Crystal  System  Theory  Remark  CTL (0/-1) referenced to the valence band edge, cell volume changed hydrostatically by -1.5% [eV]  CTL (0/-1) referenced to the valence band edge, cell volume changed hydrostatically by +1.5% [eV]  Thermodynamic transition level ε(0/-1) relative to the valence band maximum under -2% biaxial strain in the (001) plane [eV]  Thermodynamic transition level ε(0/-1) relative to the valence band maximum under +2% biaxial strain in the (001) plane [eV]  Defect level E(0/-1) − Ev, uniaxially stressed along [100] to -1% strain [eV]  Defect level E(0/-1) − Ev, uniaxially stressed along [100] to +1% strain [eV]
m-HfO₂  pair made of a Ca-on-Hf substitution and a Cu interstitial defect (Ca(Hf)–Cuᵢ), in its lowest form at each charge  hybrid DFT (HSE06)  the supercell may bias an open shell's anisotropy; not checked against measurements  3.100  3.043  3.109  3.007  3.059  3.078